Computed values

Calculations on Ru$_2$CoAl$_3$ [P$\bar{3}$m1, No. 164] with HSE06 (remark: doubtful: it includes the strain energy of another functional's geometry) yield a formation energy of -0.74 eV/atom.

Calculations on PtCuAl$_6$ [Pmmm, No. 47] with PBEsol (remark: doubtful) yield a D(E) averaged from about 0.4 eV below to about 0.4 eV above E$_F$ of 0.369 states/eV per atom.

Calculations on ScHfAu$_4$(010) surface [C2/m, No. 12] (7.0 Å thick film) with HSE06 yield an E$_{vac}$ − E$_F$ of 3.96 eV.

Calculations on Ga$_2$AlIn$_3$N$_6$ [P1, No. 1] with MACE-MPA-0+D3(BJ) (machine-learned potential) yield a bulk modulus K of 136 GPa.